DFT results

According to r2SCAN meta-GGA, PbLu5Y6O18 (space group Pm) has a formation energy of -3.6 eV/atom.
According to r2SCAN meta-GGA, Hf2Pb2B (space group R-3m) has a formation energy of -0.3 eV/atom.